Compound, Symmetry, System, observed, Functional, Remark, ΔE_f [eV per atom]
Rh2Pt5, #12, -, -, DFT (PBEsol), -, -0.01
Rb2MgCdF6, Fm-3m, -, -, vdW-DF-cx, -, -3.08
CdIrLi2, #139, -, -, AM05, -, 0.00
MgIr2O6, Cmmm, -, -, MS1, doubtful: it includes the strain energy of another functional's geometry, -1.17
HfTi5Ga2O2, #38, -, -, SCAN+rVV10, doubtful: it includes the strain energy of another functional's geometry, -1.51
LaIrSbO6, P-31m, -, -, MS1, doubtful: it includes the strain energy of another functional's geometry, -1.83
SrBi2S4, #160, "R3m-ordered, unlike-pair fraction 10%", -, rev-vdW-DF2, -, -0.89
Cu3NiAl6, #38, -, -, r2SCAN meta-GGA, doubtful: it includes the strain energy of another functional's geometry, -0.21
TiIr2Al, #225, -, -, LAK, -, -1.04
Pb2Hg4SSe5, P3m1, -, -, HSE06 hybrid DFT, -, -0.31
Ti2GeAs3, #115, -, -, r2SCAN meta-GGA, -, -0.64
LuPt5As, P4/mmm, -, -, LAK, doubtful: it includes the strain energy of another functional's geometry, -0.81
CaIr2In7, #139, -, -, MS-PBEl, doubtful: it includes the strain energy of another functional's geometry, -0.25
WNb2Ge2Si4, #12, -, -, DFT (PBEsol), -, -0.43
Ir7Ge, Fm-3m, -, -, r2SCAN meta-GGA, -, 0.00
PdPtSi2, #99, -, -, DFT-LDA, -, -0.64
Ti6CoNi, P-6m2, -, -, r2SCAN meta-GGA, -, 0.04
MoWAl6, #12, -, -, vdW-DF-C09, doubtful: it includes the strain energy of another functional's geometry, -0.15
Pb2Cu2ZnO2S2, #139, -, -, r2SCAN meta-GGA, -, -0.79
Ir3Te2, #155, -, -, PET-OMat-S (machine-learned potential), -, 0.18
Pb6Si3C, #160, -, -, PET-MAD-S 1.6 (machine-learned potential), -, 0.69
AgZnTaO4, I-4, -, -, r2SCAN meta-GGA, -, -1.94
In4Al2N5As, #156, -, -, MACE-MPA-0 (machine-learned potential), doubtful: it includes the strain energy of another functional's geometry, -0.28
HfB12, Fm-3m, -, -, SCAN+rVV10, -, -0.20
In6AlP7, R3m, -, -, DFT (PBEsol), -, -0.24
V5Ga4, I4/mmm, -, -, MS-PBEl, doubtful: it includes the strain energy of another functional's geometry, -0.22
Zr2CoSb, #11, -, -, optPBE-vdW, -, -0.55
RhCo2Pt2, C2/m, -, -, r2SCAN meta-GGA, -, -0.08
UNiGa5, #123, -, -, SevenNet-l3i5 (machine-learned potential), not the ground state, -0.32
chalcopyrite CdGeP2, I-42d, -, formation enthalpy -97.2 kJ/mol, PET-MAD-S 1.6 (machine-learned potential), -, -0.17
La4PdPS2, #10, -, -, r2SCAN meta-GGA, -, -1.84
In2Ga3P4Sb, #8, -, -, r2SCAN meta-GGA, -, -0.37